DFT results

Q: What does r²SCAN+rVV10 give for Ba4PdCuZn2 (space group P-6m2)?
A: The computed band gap is 0.00 eV.

Task: estimate the r²SCAN result for MgFePt6 (space group P4/mmm).
Answer: computed band gap 0.00 eV

Q: What does HSE give for CaNi2AsN (space group Cmcm)?
A: The computed band gap is 0.00 eV.

Task: estimate the HSE result for ZrNbTe3 (space group C2/m).
Answer: computed band gap 0.00 eV